Simulation summary

When orthorhombic ZnCoZr₃ (space group Pnn2, No. 34) is calculated with DFT-r2SCAN, the formation energy is -0.14 eV per atom. We ran r2SCAN+U on rhombohedral Ni₃Na₂Cl₈ (space group R3̄m, No. 166) and found that its formation energy is -1.34 eV per atom. We ran DFT-r2SCAN on cubic WIn₃O₆ (space group Ia3̄d, No. 230) and found that its formation energy is -1.64 eV per atom. We ran r2SCAN+U on rhombohedral ScMnCdHoO₆ (space group R3, No. 146) and found that its formation energy is -2.81 eV per atom. We ran DFT-r2SCAN on hexagonal FeCsSiO₄ (space group P6₃, No. 173) and found that its formation energy is -2.38 eV per atom. We ran DFT-r2SCAN on tetragonal AlZnCo₄MoHf (space group P4/mmm, No. 123) and found that its formation energy is -0.27 eV per atom. We ran vdW-DF3-opt2 on AgCuSb2Te2S2 (space group Cmc21) and found that its formation energy is -0.13 eV per atom. When trigonal Co₂B₆O₁₂ClF₂N (space group P3, No. 143) is calculated with r2SCAN+U+rVV10, the formation energy is -2.06 eV per atom. We ran DFT-r2SCAN on orthorhombic Rh₂MgCaO₅ (space group Pnnm, No. 58) and found that its formation energy is -1.92 eV per atom. When SrBi2NiSe5 (space group Cmcm) is calculated with DFT-r2SCAN, the formation energy is -0.79 eV per atom. When tetragonal Ga₂NbTiHf₂ (space group P4̄m2, No. 115) is calculated with DFT-r2SCAN, the formation energy is -0.45 eV per atom. We ran DFT-r2SCAN on Ti3B2 (space group Pnnm) and found that its formation energy is -0.70 eV per atom. When tetragonal AuPt₂Pd (space group P4/nmm, No. 129) is calculated with DFT-r2SCAN, the formation energy is -0.03 eV per atom. We ran DFT-r2SCAN on triclinic HfGa₂O₅ (space group P1̄, No. 2) and found that its formation energy is -2.63 eV per atom. We ran DFT-r2SCAN on Bi6IrO12 (space group R-3) and found that its formation energy is -1.18 eV per atom. When orthorhombic ScFeGeSe₅ (space group Cmce, No. 64) is calculated with r2SCAN+rVV10, the formation energy is -0.79 eV per atom.